First-principles data

1. DyRh₃Si₂ (space group No. 191): r2SCAN+SOC (remark: The undoped crystal's own electrons and holes change the coefficient by 10 μV/K or more up to 10²¹ per cm³ at 300 K, up to 10²¹ at 600 K and up to 10²¹ at 900 K, and the second set's often at heavier doping and lower temperature too. Those values, of which some even have their sign reversed, hang on the overlap, and on giving electrons and holes the same relaxation time) intrinsic carrier concentration at 300 K 8.1e+21 cm⁻³, intrinsic carrier concentration at 600 K 8.1e+21 cm⁻³, intrinsic carrier concentration at 900 K 8.2e+21 cm⁻³